Computed values

Formula & System & Functional & Remark & Result \\
\hline
(2,4-dimethylpentadienyl)(ethylcyclopentadienyl)ruthenium adsorbed on bare RuAl(110) & coverage 1.00 per nm², intact & vdW-DF2 & the same calculation in r2SCAN+rVV10 missed its lab check; partly dissociated, with a bond stretched by over 18% & adsorption energy, defined as E(adsorbate/surface) − E(surface) − E(free adsorbate) -0.88 eV \\
SiH2Cl2 adsorbed on the Si-terminated (110) face of Mo3Si after preadsorption of 3.7 PF3 species per nm² & 1.35 nm² cell & optB88-vdW//rev-vdW-DF2 & the same calculation in rev-vdW-DF2 missed its lab check on clean surfaces; the layer rearranges into a higher form than its reference, and a lower one may exist; an adsorbed state may be short-lived & energy of adsorption (negative = exothermic) -0.68 eV; E_ads − E_ads(clean surface), positive if weaker 0.76 eV \\
adsorbed N2H4 on Mo(110) with preadsorbed CO at 12.5 per nm² & 1.12 nm² cell & RPBE//rev-vdW-DF2 & the same calculation in rev-vdW-DF2 missed its lab check on clean surfaces & energy of adsorption (negative = exothermic) 0.21 eV; E_ads − E_ads(clean surface), positive if weaker 1.12 eV \\
CH3OH adsorbed on Ir(111) precovered with 1.9 (Cp) per nm² & 1.61 nm² cell & optB88-vdW//rev-vdW-DF2 & the same calculation in rev-vdW-DF2 missed its lab check on clean surfaces; the layer has a lower arrangement that the search missed & energy of adsorption (negative = exothermic) -0.62 eV \\
CHF3 adsorbed on hydroxylated bixbyite In2O3(111), with 3.4 bridging OH per nm² & coverage 0.56 per nm², intact & rev-vdW-DF2//r2SCAN+rVV10 & not checked against measurements & adsorption energy, defined as E(adsorbate/surface) − E(surface) − E(free adsorbate) -0.41 eV \\
Hf(NMe2)4 adsorbed on hydroxylated monoclinic ZrO2(001), with 7.5 bridging OH per nm² & coverage 0.93 per nm², intact & r2SCAN+rVV10 & not checked against measurements; at best metastable, as a reacted form is lower in r2SCAN+rVV10 & adsorption energy, defined as E(adsorbate/surface) − E(surface) − E(free adsorbate) -2.28 eV \\
CH4 on the fully Ge–Cl terminated Ge(111) surface & coverage 0.80 per nm², intact & HSE06-D3//r2SCAN+rVV10 & not checked against measurements & adsorption energy, defined as E(adsorbate/surface) − E(surface) − E(free adsorbate) -0.11 eV \\
IrCl3 adsorbed on Si-terminated IrSi(011) (axes b < a < c) precovered with 8.3 I per nm² & 1.57 nm² cell & optB88-vdW//rev-vdW-DF2 & the same calculation in rev-vdW-DF2 missed its lab check on clean surfaces; the layer rearranges into a higher form than its reference, and a lower one may exist; it may split as it lands & energy of adsorption (negative = exothermic) -2.31 eV \\
adsorbed atomic I on Si-terminated NbSi2(10-12) precovered with 16.3 × 10¹⁴ F atoms/cm² & 1.53 nm² cell & rev-vdW-DF2 & this method missed its lab check on clean surfaces; the surface itself rearranges; the layer rearranges into a higher form than its reference, and a lower one may exist; the layer has a lower arrangement that the search missed; may include a further rebuilding of the surface & energy of adsorption (negative = exothermic) -1.54 eV; E_ads − E_ads(clean surface), positive if weaker 1.28 eV \\
NMe3 adsorbed on Si(111), with one H on each top Si atom & coverage 0.87 per nm², intact & RPBE-D3//r2SCAN+rVV10 & not checked against measurements & adsorption energy, defined as E(adsorbate/surface) − E(surface) − E(free adsorbate) -0.29 eV \\
SiHCl3 on the Si-terminated tetragonal WSi2(112) surface at an initial Cl coverage of 8.0 atoms/nm² & 1.24 nm² cell & optB88-vdW//rev-vdW-DF2 & the same calculation in rev-vdW-DF2 missed its lab check on clean surfaces; the surface itself rearranges; the layer rearranges into a lower form than its reference; may include a further rebuilding of the surface & energy of adsorption (negative = exothermic) -0.54 eV; E_ads − E_ads(clean surface), positive if weaker -0.04 eV \\
CH3CHCHC(CH3)O adsorbate on NiAl(100), Al-terminated & - & r2SCAN+rVV10//rev-vdW-DF2 & the same calculation in rev-vdW-DF2 missed its lab check & energy of adsorption (negative = exothermic) -3.65 eV; E_form (ref. CH4(g), H2O(g), H2(g)) 2.43 eV \\
I adatom on the Rh(111) surface with an initial CO areal density of 9.9 nm⁻² & 1.01 nm² cell & RPBE//rev-vdW-DF2 & the same calculation in rev-vdW-DF2 missed its lab check on clean surfaces & energy of adsorption (negative = exothermic) -1.25 eV; E_ads − E_ads(clean surface), positive if weaker 1.39 eV \\
SiHCl3* on Si-terminated CoSi2(111) at a preadsorbed Cp coverage of 4.0 nm⁻² & 1.49 nm² cell & RPBE//rev-vdW-DF2 & the same calculation in rev-vdW-DF2 missed its lab check on clean surfaces; the layer has a lower arrangement that the search missed & energy of adsorption (negative = exothermic) 0.27 eV \\
Co(CO)3(NO) adsorbed on Al/Co-terminated CoAl(110) precovered with 4.4 CO per nm² & 0.91 nm² cell & RPBE//rev-vdW-DF2 & the same calculation in rev-vdW-DF2 missed its lab check on clean surfaces & energy of adsorption (negative = exothermic) -0.53 eV \\
WCl5 on an initially clean (110) surface of GaAs & coverage 0.74 per nm², intact & HSE06-D3//r2SCAN+rVV10 & the same calculation in r2SCAN+rVV10 missed its lab check & adsorption energy, defined as E(adsorbate/surface) − E(surface) − E(free adsorbate) -2.10 eV \\
EtOH adsorbed on α-cristobalite SiO2(101) with 4.9 Cl per nm² & coverage 0.61 per nm², intact & ωB97M-V//r2SCAN+rVV10 & not checked against measurements & adsorption energy, defined as E(adsorbate/surface) − E(surface) − E(free adsorbate) -0.51 eV \\
Ru(Me-amd)2(CO)2 adsorbed on Ru(0001) precovered with 5.7 CO per nm² & 1.59 nm² cell, Me-amd: N,N'-dimethylacetamidinate & rev-vdW-DF2 & this method missed its lab check on clean surfaces & energy of adsorption (negative = exothermic) -4.56 eV; E_ads − E_ads(clean surface), positive if weaker 0.16 eV \\
Si(OEt)4 adsorbed on GaN(0001), with OH on three in four of the top Ga atoms and H2O on the rest & coverage 0.95 per nm², intact & ωB97M-V//r2SCAN+rVV10 & not checked against measurements; the slab has an unscreened polarization field; the surface is metastable, as it has a lower form & adsorption energy, defined as E(adsorbate/surface) − E(surface) − E(free adsorbate) -1.09 eV \\
InMe3 adsorbed on InP(100)-(2×2), ending in P dimers with one H each & coverage 0.72 per nm², intact & HSE06-D3//r2SCAN+rVV10 & not checked against measurements; at best metastable, as a reacted form is lower in r2SCAN+rVV10 & adsorption energy, defined as E(adsorbate/surface) − E(surface) − E(free adsorbate) -1.16 eV \\
MoCl5 on an initially clean (110) surface of In0.5Ga0.5As & coverage 0.69 per nm², intact & ωB97M-V//r2SCAN+rVV10 & the same calculation in r2SCAN+rVV10 missed its lab check; partly dissociated, with a bond stretched by over 18%; the alloy is an ordered stand-in & adsorption energy, defined as E(adsorbate/surface) − E(surface) − E(free adsorbate) -2.71 eV \\
Sc(MeCp)3 adsorbed on Al/Sc-terminated Al3Sc(111) precovered with 6.9 CH3 per nm² & 2.03 nm² cell & optB88-vdW//rev-vdW-DF2 & the same calculation in rev-vdW-DF2 missed its lab check on clean surfaces & energy of adsorption (negative = exothermic) -0.81 eV \\
Cl adatom on Al-terminated Ni2Al3(10-11) & - & r2SCAN+rVV10//rev-vdW-DF2 & the same calculation in rev-vdW-DF2 missed its lab check & energy of adsorption (negative = exothermic) -4.45 eV; formation energy with HCl(g) and H2(g) as reference states -2.18 eV \\
H2 adsorbed on (110)-oriented, Al/Ir-terminated IrAl after prior adsorption of 8.8 CH3 per nm² & 1.02 nm² cell & rev-vdW-DF2 & this method missed its lab check on clean surfaces & energy of adsorption (negative = exothermic) -0.06 eV \\